Task: estimate the r2SCAN+rVV10 result for t-phase Hf0.25Zr0.75O2 (P42/nmc) with 6.25% Y (cation-site basis) and 1.56% compensating O vacancies (O-site basis) (stress-free, one quasi-random Zr23Hf7Y2O63 cell).
Answer: mean Born effective charge on Y atoms 3.99 e, mean Born effective charge on Zr atoms 5.40 e, mean Born effective charge on Hf atoms 5.31 e and mean Born effective charge on O atoms -2.69 e

Q: What does PBEsol give for a 2-atom Nb cluster on Rh(111) (lowest form found, unreacted with the surface) (remark: the same calculation in r2SCAN+rVV10 missed its lab check; the program warned about an electronic state)?
A: The average energy per atom needed to remove all atoms of the cluster from the surface to vacuum as free atoms is 7.47 eV.

Q: What does PBEsol ΔSCF on r2SCAN+rVV10 geometries give for a C atom (bonded to O and Ni) of intact adsorbed Ni(CO)4 on clean NiSi(010) (Pnma setting, b the shortest axis) (coverage 0.89 per nm²) (remark: not checked against measurements; the thin slab distorts; the surface is metastable, as it has a lower form; partly dissociated, with a bond stretched by over 18%; at best metastable, as a reacted form is lower)?
A: The C 1s BE shift (adsorbate-free surface WF added, ref. C bound to O and Ni in Ni(CO)4 gas) is -2.88 eV.

Q: What does detailed balance with unit sticking on r2SCAN+rVV10//rev-vdW-DF2 give for Al(N(CH3)2)2(Me-amd) adsorbed on Al/Cu-terminated θ-CuAl2(101) (Me-amd: N,N'-dimethylacetamidinate) (remark: the same calculation in rev-vdW-DF2 missed its lab check on binding energies)?
A: The common logarithm of the desorption rate coefficient k_des in s⁻¹ at 200 °C is -3.4, the common logarithm of the desorption rate coefficient k_des in s⁻¹ at 300 °C is 1.1 and the common logarithm of the desorption rate coefficient k_des in s⁻¹ at 400 °C is 4.2.

Q: What does r2SCAN give for an In atom (bonded to 5 O at 2.06 to 2.29 Å) in amorphous In-Ga mixed oxide with a molar In-to-Ga ratio of 1:2 (defect-free, quenched sample 5) (remark: such values missed their lab check, which had only other elements; a learned potential made the glass)?
A: The indium-115 quadrupolar coupling C_Q is -255 MHz and the electric-field-gradient (EFG) asymmetry η is 0.37.

Task: estimate the r2SCAN result for La diffusion by exchange with a vacancy in cubic W (Im-3m) (on W's site, paired with a vacancy of W).
Answer: net atomic charge of La from Bader analysis, lowest-energy state 0.62 e, local magnetic moment on La in the most stable configuration 0 μB, relaxation volume in the lowest-energy state 3.3 Å3 and nearest lanthanum-tungsten separation in the lowest-energy state 2.76 Å

Q: What does HSE06 give for Sc at the Ge position in α-GeSe (with the pure elements as reservoirs) (remark: a hybrid suits this metal reservoir poorly; not checked against measurements)?
A: The formation energy (E_F = E_g/2) is -2.78 eV, the energetically most favorable charge state, Fermi level halfway between VBM and CBM is 1 e, the formation energy at the VBM for charge state +1 is -3.46 eV, the formation energy at the VBM for charge state 0 is -2.23 eV and the formation energy at the VBM for charge state -1 is -0.92 eV.

Q: What does optB88-vdW//rev-vdW-DF2 give for the surface reaction MoI4* → MoI3* + I* on silicon-terminated Mo3Si(110) precovered with 3.7 N(CH3)2/nm² (1.35 nm² cell) (remark: the same calculation in rev-vdW-DF2 missed its lab check on clean surfaces' barriers; the barrier may be too high, as the path starts above the reactants' lowest state; the layer rearranges into a higher form than its reference, and a lower one may exist; the search may have missed a lower arrangement of the layer; any barrier to entering the layer is left out)?
A: The transition-state energy relative to the gas-phase reactant is -0.57 eV.

Q: What does ωB97M-V/SMD//B3LYP-D4 give for the second transition state in the aqueous cleavage of the Sn-O bond of Sn(OH)3-OGa(OH)2(H2O) (a cluster model of an oxide of In, Ga, Zn or Sn, such as IGZO or ITO) by H3PO4 (3 further explicit waters, etchant at 1 mol/L, a path on which the metal first binds the new group; at this point: Sn-O breaks and 2 H transfers)?
A: The Wiberg bond index of the Sn–O bond to the leaving group is 0.20, the IAO net charge q(Sn) of the central atom is 1.96 e and the leaving-oxygen IAO charge is -0.74 e.

Task: estimate the r2SCAN result for interstitial H complexed with a vacant Al site in theta-Al2O3 (charge 0, C1 symmetry, atom: the defect's H, with 1 O as neighbours).
Answer: H···O distance to the nearest acceptor that the O–H bond points toward 2.12 Å, oxygen–oxygen distance from the donor to the closest acceptor that its O–H bond points towards 2.93 Å and angle at H between the donor O and the nearest acceptor (O) that the O-H group faces 140 °

Q: What does PBEsol ΔSCF on r2SCAN+rVV10 geometries give for an N atom (bonded to 2 C and Si) of intact adsorbed SiMe2(NMe2)2 on pristine In0.5Ga0.5As (110) facet (coverage 0.69 per nm²) (remark: its lab check passed, but had no case like this; the alloy is an ordered stand-in)?
A: The E_B(N 1s) (adsorbate-free surface E_vac = 0, calibrated to one experimental line) is 403.78 eV.

Task: estimate the ωB97M-V/SMD//B3LYP-D4 result for the acetic acid attack in water that cleaves the Si–O bond of a Si(OSiH3)2F-OSiH3 cluster used to model SiO2 (3 further explicit waters, etchant at 1 mol/L, associative path) (remark: this method missed its lab check; the change with temperature is unreliable).
Answer: Gibbs free energy of activation ΔG‡ at 80 °C for the greatest climb from the reactants or any previously reached minimum 86.5 kJ mol⁻¹ and base-10 logarithm of the per-bond Eyring rate in s⁻¹ at 80 °C and an etchant concentration of 1 mol L⁻¹ 0.1

Q: What does LC-ωPBE-D3(BJ)/SMD//B3LYP-D4 give for the aqueous cleavage of the Si-O bond of Si(OH)3-OH by HF (4 further explicit waters, etchant at 1 mol/L, associative path) (remark: this method missed its lab check)?
A: The Gibbs free energy of activation ΔG‡ at 25 °C for the greatest climb from the reactants or any previously reached minimum is 63.4 kJ mol⁻¹ and the base-10 logarithm of the per-bond Eyring rate in s⁻¹ at 25 °C and an etchant concentration of 1 mol L⁻¹ is 1.7.

Q: What does r2SCAN on r2SCAN+rVV10 geometries give for a C atom (in C5HF6O2; bonded to 3 F and C; C-F 1.34 to 1.35 Å, C-C 1.56 Å) of reacted hexafluoroacetylacetone (enol) (split into C5HF6O2 (on Ga and N) and H (on N)) on bare GaN(10-10) (coverage 1.01 per nm²) (remark: other products may be lower)?
A: The ground-state Bader charge of C is 1.82 e, the atoms-in-molecules (AIM) charge on C with the core vacancy present and its charge counted is 0.92 e and the increase in the adsorbate's Bader electron population with the core hole (an overestimate of the charge transfer) is 0.25.

Task: estimate the HSE06 result for a vacant N site complexed with O at the N position in c-BN (charge +1, spin 1/2, about Cs symmetry, nucleus: B with 3 N at 1.54 to 1.61 Å and 1 B at 1.93 Å, 1.93 Å from the atom with the most spin) (remark: this charge is never the stable one; in a test radical the isotropic part was over 25% off the all-electron value).
Answer: boron-11 hyperfine tensor eigenvalue closest to zero 74.7 MHz, principal ¹¹B hyperfine coupling constant with the second-largest absolute value 78.0 MHz, ¹¹B hyperfine tensor eigenvalue of largest magnitude 121 MHz and core polarisation term of the ¹¹B isotropic HFCC -16.0 MHz

Q: What does G0W0@ωB97X-D3(BJ)//ωB97X-D3(BJ) give for gaseous InEtCl (name: chloro(ethyl)indium) (remark: not checked against measurements)?
A: The BE of occupied level 7 (levels counted from the highest, degeneracies grouped) is 13.2 eV, the BE of occupied level 8 (levels counted from the highest, degeneracies grouped) is 13.5 eV, the BE of occupied level 9 (levels counted from the highest, degeneracies grouped) is 14.9 eV, the BE of occupied level 10 (levels counted from the highest, degeneracies grouped) is 15.6 eV, the BE of occupied level 11 (levels counted from the highest, degeneracies grouped) is 20.4 eV and the BE of occupied level 12 (levels counted from the highest, degeneracies grouped) is 23.3 eV.